First-principles data

Within GGA-PBEsol, Nb2W2Mo3C7 [No. 156] is found to have an E_f of -0.23 eV atom⁻¹.
Within GGA-PBEsol, Ta at the Ca position (Ta_Ca) in calcium metavanadate [No. 12] (x_Ta = 25%) is found to have a net spin magnetization integrated over the cell of 3 μB and a largest single-site spin moment (m_max) of 0.374 μB.
Within WC, the (11-20) facet of NaAg2TlSe2 [No. 164] (6.7 Å thin film) is found to have an ionization potential (IP) of 4.87 eV.
Within GGA-PBEsol, the (100) surface of NiCu2Al [I-4m2] (3.6 Å film) is found to have a density of electronic states g(E) within roughly 0.2 eV on either side of the Fermi level of 0.582 states/eV per atom.
Hg at the Cd position (Hg_Cd) in CdSiPAs [No. 9] (1 out of 8) was studied in HSE12s, where its calculated largest energy gap near the Fermi level equals 1.785 eV and its calculated occupied-unoccupied gap equals 1.785 eV.
Br at the B position (Br_B) in Pt2B [No. 194] (1 out of 8) was studied in GGA-PBEsol, where its ΔE_sub equals 4.33 eV.
Within r²SCAN+SOC, the (1 1 1) facet of L12 YPd3 (4.7 Å thin film) is found to have a density of electronic states g(E) within roughly 0.2 eV on either side of the Fermi level of 0.452 states/eV per atom.
Within r²SCAN, YRhZn2Cd2 [No. 44] (remark: doubtful: the cell is unstable against strain in DFT) is found to have a VRH shear modulus G of 35.16 GPa, a Young's modulus E in the Hill approximation of 94.52 GPa, a ν_VRH of 0.344, a longitudinal acoustic velocity (polycrystalline average) of 4.179 km s⁻¹, a polycrystalline transverse sound velocity of 2.037 km s⁻¹ and a Debye temperature derived from elastic moduli of 260.6 K.
A neutral Ag antisite on the In site (Ag_In) (next to 7 Au and 1 In) in Au6AgIn3 [No. 11] (40 atoms/cell) was studied in r²SCAN, where its density of electronic states g(E) within roughly 0.4 eV on either side of the Fermi level equals 0.307 states/eV per atom.
Ti5Ta2Pd [No. 42] was studied in r²SCAN+D3(BJ), where its density of electronic states g(E) within roughly 0.4 eV on either side of the Fermi level equals 1.240 states/eV per atom.
Within r²SCAN, the (1 1 0) facet of CsCl-type neptunium monoarsenide (7.3 Å thin film) is found to have a workfunction of 3.75 eV.
Within LDA, the (0001) surface of Ni2Se3 [R-3c] (10.4 Å film) is found to have a density of electronic states g(E) within roughly 0.4 eV on either side of the Fermi level of 0.645 states/eV per atom.
Within GGA-PBEsol, the (110) surface of SnSTe [Imma] (5.5 Å film) is found to have a surface formation energy of 0.27 J/m2.
The (0 1 0) facet of BaPtBi3 [No. 31] (13.1 Å thin film) was studied in HSE, where its workfunction equals 3.22 eV.
Within HSE03+SOC, the (110) surface of Rb2TaF2Br4 [C2/m] (5.9 Å film) is found to have a density of electronic states g(E) within roughly 0.2 eV on either side of the Fermi level of 0.566 states/eV per atom.
Within PBEsol+DMFT, a neutral Co vacancy (site 1 of 2) in NbW2MoCo8 [P-4m2] (24-atom cell) is found to have a long-time d-shell moment in the paramagnet (maximum over sites) of 0.502 μB and a largest instantaneous d-electron local moment of 1.797 μB.
Within WC, Co at the Mn position (Co_Mn) (next to 2 Fe and 6 Mn) in Mn3Fe4 [No. 42] (x_Co = 16.7%) (remark: doubtful) is found to have a density of electronic states g(E) within roughly 0.4 eV on either side of the Fermi level of 1.109 states/eV per atom, a spin polarisation in the vicinity of the Fermi level of 40.16 %, a net spin magnetization integrated over the cell of 24.19 μB and a largest single-site spin moment (m_max) of 2.373 μB.
Within r²SCAN+rVV10, ThNiSi [No. 109] is found to have an E_f of -0.84 eV atom⁻¹.
Within HSE, a neutral F-site vacancy (V_F) in BaAlBO3F2 [No. 176] (vs. pure elements, 48 atoms/cell) is found to have a formation energy E_f of 6.64 eV.
The (1 0 1) facet of HfTa4Si3 [No. 140] (11.3 Å thin film) was studied in PET-OMat-S (machine-learned potential), where its surface formation energy equals 1.92 J/m2.
A neutral In-site vacancy (V_In) in In2GaP2As [No. 164] (24 atoms/cell) was studied in GGA-PBEsol, where its density of electronic states g(E) within roughly 0.4 eV on either side of the Fermi level equals 0.459 states/eV per atom.
Within rev-vdW-DF2, Sb6Se4S2Te3 [No. 2] is found to have a direction-averaged hole mass mh (harmonic mean) of 0.212 m0.
Within rMS-RPBEl, a neutral Mn antisite on the Sb site (Mn_Sb) in CrMnRuSb [No. 216] (vs. pure elements, 32 atoms/cell) (remark: doubtful: it includes the strain energy of another functional's geometry) is found to have a formation energy E_f of 0.79 eV.
ordered Ta0.5Nb0.5Mo3 [No. 123] was studied in mBEEF, where its density of electronic states g(E) within roughly 0.4 eV on either side of the Fermi level equals 0.516 states/eV per atom.